Computed values

[GGA-PBEsol] Pb₄SnSe₅ (space group I4/mmm), (1 0 0)-oriented surface, film thickness 8.6 Å: CBM depth below vacuum = 3.75 eV
[GGA-PBEsol] Hf₆ZrInN₈ (space group Fm3̄m): E_f = -1.62 eV/atom
[GGA-PBEsol] SiGe (space group I-4m2): length of lattice vector a = 3.934 Å, lattice constant c = 16.63 Å, theoretical density = 3.899 g/cm^3, average nearest-neighbour interatomic distance = 2.396 Å, smallest separation between two non-hydrogen atoms = 2.374 Å
[GGA-PBEsol] In₄SbP₃ (space group P4̄3m), neutral In vacancy (VIn), supercell of 32 atoms: mean outward NN displacement Δr around the defect = -0.626 Å, displacement d_max of the most displaced host atom = 2.224 Å
[rev-vdW-DF2] MoSeTe (space group P3̄m1), freestanding sheet, 2 ML: ionization potential = 5.67 eV
[GGA-PBE] TiNbMo₂ (space group Imm2), (0 1 0)-oriented surface, film thickness 4.4 Å (remark: doubtful: it includes the strain energy of another functional's geometry): specific surface energy = 2.37 J m-2
[PBE+D3(BJ)] InGaSe2 (space group R3m), sheet, 1 layer: energy of cleavage = 0.31 J m-2
[SevenNet-l3i5 (machine-learned potential)] LaBi₂O₄Cl (space group P4/mmm), neutral O interstitial (Oᵢ), 32-atom supercell, elemental reference states: defect formation enthalpy ΔHf = 1.22 eV